Calculated properties

At the learned potential, on a structure that it relaxed and DFT didn't level, the (11-20) surface of Ti3Pd2AuBN2 (P-3m1) shows a machine-learning force field (MLFF) adsorption energy ΔE_ads of F at a geometry relaxed only with the MLFF of -2.50 eV.
At the r²SCAN level, Ac₄FeAl₃O₁₂ (Im3̄m) shows a volumetric mass density of 8.71 g cm⁻³, an E_hull (compound itself excluded from the hull) of 8 meV atom⁻¹ and a crystal binding energy relative to isolated atoms of 6.57 eV atom⁻¹.
According to r²SCAN, Sc4Ag2GaAl (P4/mmm) has a bulk elastic modulus of 87 GPa.
At the r²SCAN level, Sr₃Ge₄ (Cmcm) shows a magnetic moment per atom of 0.00 Bohr magnetons per atom.
According to G0W0@r²SCAN, Na₂InGaGe₄N₈ (Pc) (against: water) has a calculated G₀W₀ gap of 3.19 eV.
According to r²SCAN+rVV10, CsKMg₂F₆ (Cmcm) has a volumetric mass density of 3.93 g cm⁻³, an E_hull (compound itself excluded from the hull) of 32 meV atom⁻¹ and a crystal binding energy relative to isolated atoms of 4.62 eV atom⁻¹.
At the HSE06 level, K2TaNbO6 (Amm2) shows a calculated energy gap of 3.47 eV. Experimentally, KTa0.5Nb0.5O3 (alloy) has a band gap of 3.6 eV.
At the r²SCAN level, CoRu₃ (P6̄m2) shows a G-modulus of 161 GPa and a modulus of elasticity of 408 GPa.
According to r²SCAN, Ba₂LuZrHO₅ (Cm) has a mean atomic volume of 15.4 A^3/atom.
At the r²SCAN level, KCo₃Al₆Si₂ (P4mm) shows a calculated energy gap of 0.00 eV.
At the GGA-PBEsol level, Mg₈OsAu₈Sn₁₀ (I4̄m2) shows a bulk elastic modulus of 78 GPa.
At the r²SCAN level, Cs₄WAs₂Se₂ (Ccc2) shows a magnetic moment per atom of 0.00 Bohr magnetons per atom.
At the HSE06 level, InAlO₃ (P6₃/mmc) shows a formation energy of -2.36 eV atom⁻¹.
According to HSE06, La₂O₃ (C2/m) has a calculated E_g (direct) of 4.43 eV. In the lab, La2O3 (C-form, Ia-3) shows an optical gap of 5.6 eV (film, onset of strong absorption, UV absorption edge).
At the r²SCAN level, Y2ThPt (Pnma) shows a volumetric mass density of 8.70 g cm⁻³, a crystal binding energy relative to isolated atoms of 5.66 eV atom⁻¹ and a DOS(E_F) of 1.056 per eV per atom.
At the r²SCAN level, the (010) facet of SnNbO₄ (Cm) shows a surface energy per unit area of 0.63 J/m².
At the r²SCAN+rVV10 level, chalcopyrite BeSnP₂ shows a G-modulus of 55 GPa and a modulus of elasticity of 135 GPa.
According to r²SCAN, La2ThScNi4 (Pm) has a volumetric mass density of 8.04 g cm⁻³, an E_hull (compound itself excluded from the hull) of 41 meV atom⁻¹, a crystal binding energy relative to isolated atoms of 4.88 eV atom⁻¹ and a DOS(E_F) of 0.66 per eV per atom.
At the r²SCAN level, Ni3Nb7O20 (P-1) (remark: the magnetic order is undecided) shows a magnetic moment per atom of 0.07 Bohr magnetons per atom.
At the r²SCAN level, the (101) facet of Li₂CuPSe₄ (I4̄) shows a surface energy per unit area of 0.31 J/m².
According to r²SCAN+U, Fe₅O₈ (C2/m) has a volumetric mass density of 4.74 g cm⁻³ and an E_hull (compound itself excluded from the hull) of 116 meV atom⁻¹.
At the r²SCAN+rVV10 level, MnTiF8 (C2/m) shows a formation energy of -3.07 eV atom⁻¹.
At the r²SCAN level, half-Heusler ScRhTe shows a volumetric mass density of 7.40 g cm⁻³, an E_hull (compound itself excluded from the hull) of -83 meV atom⁻¹ and a crystal binding energy relative to isolated atoms of 5.11 eV atom⁻¹.
According to r²SCAN, YNi₄In (F4̄3m) has a volumetric mass density of 8.53 g cm⁻³, an E_hull (compound itself excluded from the hull) of -19 meV atom⁻¹, a crystal binding energy relative to isolated atoms of 4.55 eV atom⁻¹ and a DOS(E_F) of 0.68 per eV per atom.
According to derived from HSE06, and from the study of doping limits (r²SCAN, against HSE06's band edges), ordered Ge₀.₁₂₅Si₀.₈₇₅ (P4̄3m) has a Fermi energy range ΔE_F between the two doping limits of 3.79 eV.
According to HSE06, PtAlTe (P2₁/c) has a calculated energy gap of 0.62 eV.
According to r²SCAN, NaCu4O5 (P-1) has a G-modulus of 28 GPa and a modulus of elasticity of 77 GPa.
At the r²SCAN level, Au₂Ta₁₂N₁₁ (R3̄m) shows a volumetric mass density of 15.62 g cm⁻³, an E_hull (compound itself excluded from the hull) of 41 meV atom⁻¹, a crystal binding energy relative to isolated atoms of 7.37 eV atom⁻¹ and a DOS(E_F) of 0.07 per eV per atom.
At the r²SCAN level, InV₂O₅ (Cmcm) shows a volumetric mass density of 5.10 g cm⁻³, an E_hull (compound itself excluded from the hull) of 59 meV atom⁻¹, a crystal binding energy relative to isolated atoms of 5.60 eV atom⁻¹ and a DOS(E_F) of 0.20 per eV per atom.
According to r²SCAN, Ru₄Pt₃ (I4/mmm) has a mean atomic volume of 14.3 A^3/atom.
According to r²SCAN+rVV10, Na₃TaTe₄ (Pmn2₁) has a mean atomic volume of 33.9 A^3/atom.
According to r²SCAN+rVV10, ZnBr2 (R-3m) has a formation energy of -0.97 eV atom⁻¹. When ZnBr2 (I41/acd) is measured, the formation enthalpy is -328.65 kJ/mol, or -1.1354 eV/atom (298.15 K).